First-principles data

HSE06 + SOC run on La₄N₂Te₂Se (C2/m) finished: intrinsic S(600 K) along the σ_max axis = -791 uV/K, intrinsic S(900 K) along the σ_max axis = -478 uV/K, undoped Seebeck coefficient along the second-best conducting direction at 600 K = 1057 uV/K, undoped Seebeck coefficient along the second-best conducting direction at 900 K = 757 uV/K, thermopower S at 600 K (undoped, direction of third-highest electrical conductivity) = 539 uV/K, thermopower S at 900 K (undoped, direction of third-highest electrical conductivity) = 431 uV/K
r²SCAN+rVV10 run on Ba₃LaS₄ (P2/c), at 600 K (remark: metallic, and in good metals electrons carry most of the heat; the lattice part leaves out scattering by electrons, so may be too high) finished: lattice thermal conductivity along the a axis within a single 100 nm grain = 2.4 W/(m K), phonon thermal conductivity in the b direction inside one 100 nm grain = 2.3 W/(m K), lattice thermal conductivity along the c axis within a single 100 nm grain = 2.6 W/(m K)